DFT results

According to transition-state theory on RPBE with r2SCAN+rVV10's prefactor, a single ruthenium adatom at an A-type step, with its square microfacet, on Re(0001) (remark: the same calculation in r2SCAN+rVV10 missed its lab check on barriers) has a hopping rate per path along the step edge, at its foot, at 25 °C of 2.9e-07 s⁻¹, a hopping rate per path along the step edge, at its foot, at 100 °C of 0.0022 s⁻¹, a hopping rate per path along the step edge, at its foot, at 250 °C of 61 s⁻¹ and a hopping rate per path along the step edge, at its foot, at 400 °C of 18000 s⁻¹.
According to transition-state theory on r2SCAN+rVV10 with PBEsol's prefactor, a single Zn adatom at an A step (with a square microfacet) of Rh(111) (remark: this method missed its lab check on barriers; the slab's magnetism may be an artefact) has a hopping rate per path along the step edge, at its foot, at 25 °C of 42000 s⁻¹, a hopping rate per path along the step edge, at its foot, at 100 °C of 1.7e+06 s⁻¹, a hopping rate per path along the step edge, at its foot, at 250 °C of 1.2e+08 s⁻¹ and a hopping rate per path along the step edge, at its foot, at 400 °C of 1.2e+09 s⁻¹.
At the transition-state theory on RPBE with r2SCAN+rVV10's prefactor level, a single titanium adatom at an A-type step, with its square microfacet, on Ir(111) (remark: the same calculation in r2SCAN+rVV10 missed its lab check on barriers) shows a hopping rate per path along the step edge, at its foot, at 25 °C of 10 s⁻¹, a hopping rate per path along the step edge, at its foot, at 100 °C of 2200 s⁻¹, a hopping rate per path along the step edge, at its foot, at 250 °C of 1e+06 s⁻¹ and a hopping rate per path along the step edge, at its foot, at 400 °C of 3.1e+07 s⁻¹.
At the transition-state theory on PBEsol level, a single Sn adatom at a B step (with a triangular microfacet) of Pd(111) (remark: the same calculation in r2SCAN+rVV10 missed its lab check on barriers; the program warned about an electronic state) shows a hopping rate per path along the step edge, at its foot, at 25 °C of 28000 s⁻¹, a hopping rate per path along the step edge, at its foot, at 100 °C of 1e+06 s⁻¹, a hopping rate per path along the step edge, at its foot, at 250 °C of 6.5e+07 s⁻¹ and a hopping rate per path along the step edge, at its foot, at 400 °C of 6.4e+08 s⁻¹.
At the transition-state theory on RPBE with PBEsol's prefactor level, a Pd monomer at a close-packed step on V(110) (remark: the same calculation in r2SCAN+rVV10 missed its lab check on barriers; the program warned about an electronic state) shows a hopping rate per path along the step edge, at its foot, at 25 °C of 6.4e+06 s⁻¹, a hopping rate per path along the step edge, at its foot, at 100 °C of 8.1e+07 s⁻¹, a hopping rate per path along the step edge, at its foot, at 250 °C of 1.5e+09 s⁻¹ and a hopping rate per path along the step edge, at its foot, at 400 °C of 7.3e+09 s⁻¹.
At the transition-state theory on PBEsol with r2SCAN+rVV10's prefactor level, a single Ni adatom at a B step (with a triangular microfacet) of Au(111) (remark: the same calculation in r2SCAN+rVV10 missed its lab check on barriers; the adatom is metastable, as it's lower once it enters or rearranges the surface) shows a hopping rate per path along the step edge, at its foot, at 25 °C of 560000 s⁻¹, a hopping rate per path along the step edge, at its foot, at 100 °C of 1.2e+07 s⁻¹, a hopping rate per path along the step edge, at its foot, at 250 °C of 4e+08 s⁻¹ and a hopping rate per path along the step edge, at its foot, at 400 °C of 2.8e+09 s⁻¹.
At the transition-state theory on RPBE with PBEsol's prefactor level, a W monomer at a close-packed step on Nb(110) (remark: the same calculation in r2SCAN+rVV10 missed its lab check on barriers; the adatom is metastable, as it's lower once it enters or rearranges the surface; the slab's magnetism may be an artefact) shows a hopping rate per path along the step edge, at its foot, at 25 °C of 8400 s⁻¹, a hopping rate per path along the step edge, at its foot, at 100 °C of 390000 s⁻¹, a hopping rate per path along the step edge, at its foot, at 250 °C of 3.1e+07 s⁻¹ and a hopping rate per path along the step edge, at its foot, at 400 °C of 3.4e+08 s⁻¹.
At the transition-state theory on RPBE with r2SCAN+rVV10's prefactor level, isolated Mg(ads) at step B (triangular microfacet) of Cu(111) (remark: the same calculation in r2SCAN+rVV10 missed its lab check on barriers) shows a hopping rate per path along the step edge, at its foot, at 25 °C of 4.5e+09 s⁻¹, a hopping rate per path along the step edge, at its foot, at 100 °C of 1.6e+10 s⁻¹ and a hopping rate per path along the step edge, at its foot, at 250 °C of 7.1e+10 s⁻¹.